Computed values

1. VN/Al0.86Sc0.14N/VN stack in short circuit ((0001)-oriented wurtzite film, N-terminated (111) electrodes), 8 cation layers thick, ordered alloy with zigzag minority-cation chains, rock-salt VN strained to match the film, abrupt single-domain model, interface with the polarization pointing toward it: r2SCAN+rVV10 (remark: not checked against measurements; an electrode reconstructed) area-normalised count of contacts from film scandium to electrode vanadium 4.9 per nm², minimum distance between Sc in the film and V in the electrode 2.85 angstrom, average contact length d_avg from scandium in the film to vanadium in the electrode 3.47 angstrom, area-normalised count of contacts from film aluminum to electrode vanadium 4.9 per nm², minimum distance between Al in the film and V in the electrode 2.99 angstrom, average contact length d_avg from aluminum in the film to vanadium in the electrode 3.01 angstrom
2. shorted MIM capacitor with a wurtzite Al0.75Sc0.25N(0001) dielectric and V(110) electrodes, 8 cation planes thick, ordered alloy with zigzag chains of the rarer cation, bcc V strained to fit the film, single domain, at the interface that the polarization points away from: r2SCAN+rVV10 (remark: not checked against measurements; the electrode is strained by up to 5.3%; an interface reacted) area-normalised count of contacts from film scandium to electrode vanadium 13.9 per nm², minimum distance between Sc in the film and V in the electrode 2.59 angstrom, average contact length d_avg from scandium in the film to vanadium in the electrode 3.19 angstrom